Simulation summary

1. Al3ZnNb2 (P63/mmc), Ni_Zn, 1/6 substitution: HISS density of states within about 0.4 eV of the Fermi level 0.249 states/eV per atom
2. LiCaAs, (001) film, about 8 Å thick, with Cd for the outermost Ca: PBEsol mean distance to the nearest neighbour 2.655 Å, height between the outermost atoms 5.501 Å, distance from a replaced site to the nearest atom of the rest of the film 2.647 Å
3. YAlO3, (010) film, about 11 Å thick (on the ordered crystal's own axes), with S for the outermost O: vdW-DF3-opt1 calculated band gap 1.92 eV
4. Co8NbMg3 (P3m1), Cd_Mg (next to 12 Co, 3 Mg and 1 Nb), 1/9 substitution: PBEsol density of states within about 0.4 eV of the Fermi level 1.170 states/eV per atom, spin polarisation near the Fermi level -39.87 %, net spin moment of the cell 24.3 μB, largest spin moment on one atom 1.313 μB
5. GaCuLa (P31m): r2SCAN density of states within about 0.4 eV of the Fermi level 0.538 states/eV per atom
6. V5Mo (Cmmm), (100) surface, 4.2 Å film: PBEsol work function 4.70 eV
7. α-MoB2 (P6/mmm), Na_Mo, 1/18 substitution: r2SCAN change in volume per atom 0.150 %
8. Pd3Rh (Pm-3m), neutral V_Pd, 32-site supercell: HSE06 density of states within about 0.4 eV of the Fermi level 1.031 states/eV per atom